| Formula | Space group | System | lab value | Functional | Remark | Result |
|---|---|---|---|---|---|---|
| PtCu | P4mm | (110) surface, 5.8 Å film | - | PET-OMat-S (machine-learned potential) | - | surface energy γ 1.83 J/m² |
| HfZrTaS6 | Cm | sheet, 1 layer | - | PBEsol | - | electron work function 5.27 eV |
| Al<sub>5</sub>P<sub>2</sub>As<sub>2</sub>Sb(010) | Imm2 | 6.0 Å film | - | r2SCAN | - | VBM depth below vacuum 5.04 eV |
| scheelite-type calcium selenate(001) | - | 11.6 Å film | - | HSE06@PBE | - | conduction band minimum below the vacuum level 3.46 eV |
| Fe<sub>3</sub>Pt<sub>6</sub>Ni<sub>2</sub>Ag | C2/m | - | - | PBE | - | near-Fermi-level density of states (DOS, window half-width ≈ 0.4 eV) 0.911 states/eV per atom; spin polarization around the Fermi energy -51.15 %; largest atomic spin magnetic moment 3.213 μ_B; formation energy referenced to the P4/mmm phases of FePt<sub>2</sub>Ni and FePt<sub>2</sub>Ag 13.38 meV atom⁻¹ |
| B20 manganese monosilicide | - | - | band gap 0 eV (a metal, no gap) | r2SCAN+rVV10 | - | calculated band-gap energy 0.00 eV |
| HfZr<sub>5</sub>N<sub>6</sub> | C2/m | - | - | PBEsol | - | near-Fermi-level density of states (DOS, window half-width ≈ 0.4 eV) 0.319 states/eV per atom |
| Cd<sub>3</sub>F<sub>2</sub>Br<sub>3</sub>Cl | Fmm2 | - | - | HSE06@PBE | - | calculated band-gap energy 3.21 eV |
| potassium aluminum tetrafluoride | I-4m2 | Pb replacing K, 1 in 8 | - | PET-OMat-S (machine-learned potential) | - | substitutional energy 3.35 eV |
| delta-MoN | P63mc | Cl substituting for N (site 2 of 2), 1 in 16 | - | PBE | - | near-Fermi-level density of states (DOS, window half-width ≈ 0.4 eV) 0.434 states/eV per atom |
| Ni<sub>2</sub>AsBi | P-6m2 | In replacing Bi, 1 in 8 | - | PBEsol | - | substitutional energy -0.42 eV |
| In<sub>2</sub>PSb | P3m1 | neutral antisite P on the Sb sublattice, 36-atom cell, from the pure elements | - | LDA | doubtful: it includes the strain energy of another functional's geometry | E<sub>form</sub> -0.22 eV |